First-principles data

YCo3H2 (R-3m) was studied in DFT-r2SCAN, where its states at the Fermi level per eV per atom of its element (Y 4d) equals 0.23, its states at the Fermi level per eV per atom of its element (Co 3d) equals 0.35 and its states at the Fermi level per eV per atom of its element (H 1s) equals 0.012.

CrMnFeSb (F-43m) was studied in DFT-r2SCAN, where its energy of formation equals 0.07 eV/atom.